Computed values

We ran DFT (r2SCAN) on a (211)-oriented surface of cubic BaO3V and found that its electron work function is 3.38 eV.
When BRh in I41md is calculated with DFT (r2SCAN), the E_f is -0.30 eV atom⁻¹.
We ran r²SCAN+rVV10 on a (110)-oriented surface of BiCdNa in F-43m and found that its electron work function is 3.70 eV.
When BrCl6Sb in C2/m is calculated with G0W0@r²SCAN (with r²SCAN's spin-orbit coupling added), the computed minimum direct band gap (G0W0+SOC) is 3.66 eV and the computed G0W0+SOC direct–fundamental gap difference is 0.11 eV.